Calculated properties

Calculations on a (001) slab of NbWNi6 [Pmm2, #25] with PET-MAD, on structures that it relaxed and DFT didn't (remark: on the first side of (001), with the saddle 0.76 eV below the gas) yield an Ea(H2S(g) dissociative adsorption, MLIP//MLIP) of 0.00 eV.